DFT results

Calculations on the reaction [C4H7O2]* + Ru(tmm)(CO)3 → [C4H7O2]Ru(tmm)(CO)2* + CO (Ru(tmm)(CO)3 = tricarbonyl(trimethylenemethane)ruthenium) at a full inhibitor layer of butanoic acid (bound by nPrCOOH + OH* → C4H7O2* + H2O; 3.4 per nm²), less one molecule per cell, on amorphous SiO₂ surface with an OH density of 4.1 nm⁻² (cell footprint 1.45 nm²) with HSE06-D3(BJ)//r2SCAN+rVV10 (remark: not checked against measurements; one patch of a glass that a learned potential made; the separated products may be too high; the slab has a lower form) yield an overall energy change of reaction from isolated reactants to isolated products of 0.93 eV.
With r2SCAN+rVV10, we obtain for the reaction [C2H5S2]* + MoO2Cl2 → Cl* + [C2H5S2]MoO2Cl at a full inhibitor layer of 1,2-ethanedithiol (bound by ethanedithiol + OH* → C2H5S2* + H2O; 2.7 per nm²) on amorphous Al₂O₃ surface with an OH density of 7.2 nm⁻² (cell footprint 1.11 nm²) (remark: not checked against measurements; in the adsorbed product the ligand only bridges to the surface; one patch of a glass that a learned potential made; the slab has a lower form) a final-state energy with products adsorbed, relative to reactants at infinite separation of -1.39 eV.